{"compound": "intermediate in the aqueous cleavage of the Si-Si bond of SiF3-SiH2SiH3 (a cluster model of silicon) by HF", "system": "3 further explicit waters, etchant at 1 mol/L, associative path; at this point: adduct", "method": "ωB97M-V/SMD//B3LYP-D4", "Wiberg bond index (WBI) for the Si-Si bond to the departing group": 0.89, "central Si atomic charge (IAO) [e]": 1.70, "leaving-silicon IAO charge [e]": 0.10}
{"compound": "first transition state in the aqueous cleavage of the Si-Si bond of SiH2(OH)-SiH3 (a cluster model of silicon) by water (helped by NH3)", "system": "3 further explicit waters, etchant at 1 mol/L, associative path; at this point: Si-O forms and H transfer", "method": "ωB97M-V/SMD//B3LYP-D4", "Wiberg bond index (WBI) for the Si-Si bond to the departing group": 0.94, "central Si atomic charge (IAO) [e]": 0.87, "leaving-silicon IAO charge [e]": 0.28, "Si-O Wiberg bond order (forming bond)": 0.41}
{"compound": "second transition state in the aqueous cleavage of the Si-Si bond of Si(SiH3)3-SiH3 (a cluster model of silicon) by F⁻ with NH4⁺", "system": "3 further explicit waters, etchant at 1 mol/L, its parts already together, direct path with no adduct; at this point: H transfer", "method": "ωB97M-V/SMD//B3LYP-D4", "Wiberg bond index (WBI) for the Si-Si bond to the departing group": 0.04, "central Si atomic charge (IAO) [e]": 0.49, "leaving-silicon IAO charge [e]": 0.09}
{"compound": "the second transition state in the aqueous cleavage of the Si-Si bond of SiHF2-SiH3 (a cluster model of silicon) by water (helped by NH3)", "system": "3 further explicit waters, etchant at 1 mol/L, associative path; at this point: Si-Si breaks", "method": "ωB97M-V/SMD//B3LYP-D4", "Wiberg bond index (WBI) for the Si-Si bond to the departing group": 0.26, "central Si atomic charge (IAO) [e]": 1.69, "leaving-silicon IAO charge [e]": -0.24}